| crystal | symmetry | system | functional | result |
|---|---|---|---|---|
| tetragonal HfCu2MgTe4 | #121 | -1% biaxial strain in the (001) plane | DFT-r2SCAN | strain perpendicular to the (001) plane 1.266 % |
| Ni5Al | Cmmm | -4.5% uniaxial strain along [001] | AM05 | magnetic moment per atom 0.2 Bohr magnetons per atom |
| monoclinic GaLaSe2 | #4 | - | PBE0 | calculated Eg^dir 1.870 eV |
| orthorhombic TiMo2Si3 | #38 | -1.5% uniaxial strain along [010] | DFT-HSE06 | volume 14 Å3/atom |
| tetragonal Sn2NiZnY | #119 | on the lattice of YZnNiGe2 | DFT-r2SCAN | min. optical phonon freq. at Γ (imag. as negative) -65.95 cm^-1 |
| monoclinic ZnCdMgTeSe2 | #5 | - | DFT-r2SCAN | orientationally averaged electronic relative permittivity εr,∞ 6.017; mean long-wavelength refractive index 2.453 |
| monoclinic SrBa3H6Br2 | #8 | - | optPBE-vdW | volume 21 Å3/atom |
| rhombohedral AgScSSe | #166 | - | N12 | calculated VBM–CBM gap 1.3 eV |